crystal	symmetry	system	method	remark	substitution energy [eV]
AlRhU	P-62m	point defect Ni_{Rh} (next to 6 Al and 3 U), 1 out of 9	DFT (LDA)	doubtful: it includes the strain energy of another functional's geometry	0.8